{"compound": "TaVTe4Se4", "space_group": "P2, No. 3", "method": "PBE", "mean bond length at the Te site for 5-fold coordination [Å]": 2.950, "mean bond length at the Se site for 5-fold coordination [Å]": 2.849}